DFT results

Calculations on diopside (MgCaSi2O6) with DFT-HSE06 yield a calculated smallest direct gap of 7.01 eV.